Computed values

* BiOBr (Pnma), +1.5% biaxial strain in the (001) plane: r²SCAN maximum first-shell bond length around bismuth 2.268 angstrom, (001) out-of-plane strain -0.848 %
* Bi2AuCuS4 (#6), ε_biax = +1.5% in the (001) plane: PBEsol maximum first-shell bond length around bismuth 3.394 angstrom, (001) out-of-plane strain -1.651 %
* Bi-IV (#64): PBEsol maximum first-shell bond length around bismuth 3.662 angstrom
* Bi2FeAlO6 (#25), ε_biax = -1% in the (001) plane: rev-vdW-DF2 (remark: not the ground state) maximum first-shell bond length around bismuth 2.334 angstrom, (001) out-of-plane strain 1.167 %
* Ni3Bi4 (#12), ε_biax = +2% in the (001) plane: PBE maximum first-shell bond length around bismuth 2.868 angstrom, (001) out-of-plane strain -2.331 %
* Pd3Bi2Se2 (C2/m), +2% biaxial strain in the (010) plane: PBEsol maximum first-shell bond length around bismuth 3.082 angstrom, (010) out-of-plane strain -1.883 %
* In2Al2PBi3 (#25), ε_biax = -1.2% in the (010) plane: PBEsol maximum first-shell bond length around bismuth 2.864 angstrom, (010) out-of-plane strain 0.934 %
* Ga6SbBi5 (#8), uniaxial strain ε = -4.5% along [010]: PBEsol maximum first-shell bond length around bismuth 2.744 angstrom, mean lateral strain ε_lat 1.309 %
* BiMnS3 (#12), ε_biax = +1.5% in the (010) plane: rev-vdW-DF2 maximum first-shell bond length around bismuth 2.791 angstrom, (010) out-of-plane strain -1.193 %
* Bi2Se3 (Pnma), -1.5% biaxial strain in the (010) plane: PBE+D3(BJ) maximum first-shell bond length around bismuth 3.361 angstrom, (010) out-of-plane strain 1.138 %
* CuMn2BiTe4 (Cm), +4.5% biaxial strain in the (010) plane: PBE maximum first-shell bond length around bismuth 3.212 angstrom, (010) out-of-plane strain -5.083 %
* TiBi2S6 (Fdd2), -1.5% biaxial strain in the (001) plane: PBE maximum first-shell bond length around bismuth 2.720 angstrom, (001) out-of-plane strain 0.567 %
* Bi4PO4I (#12), ε_biax = -2% in the (010) plane: PBEsol maximum first-shell bond length around bismuth 2.403 angstrom, (010) out-of-plane strain 1.383 %
* Bi2CoAlO6 (#25), ε_biax = -2.4% in the (001) plane: rev-vdW-DF2 (remark: not the ground state) maximum first-shell bond length around bismuth 2.320 angstrom, (001) out-of-plane strain 2.614 %
* BiVSe4 (#8), external pressure of 2 GPa: PBE+D3(BJ) maximum first-shell bond length around bismuth 2.912 angstrom, (V − V0)/V0 -3.938 %
* CuBiSe2 (#59), ε_biax = +2.4% in the (010) plane: PBE+D3(BJ) maximum first-shell bond length around bismuth 3.095 angstrom